Computed values

RuH(PF3) adsorbed on Ru/Si-terminated CsCl-type RuSi(110) precovered with 12.3 Si per nm², 0.97 nm² cell by rev-vdW-DF2 (remark: the surface itself rearranges) → closest Ru(ads)–Si(surf) contact 2.32 angstrom, shortest Ru_ads–Ru_surf distance 2.92 angstrom, d(Ru–P) in the adsorbate 2.15 angstrom, longest F–P bond in the adsorbed species 1.59 angstrom, d(Ru–H) in the adsorbate 1.65 angstrom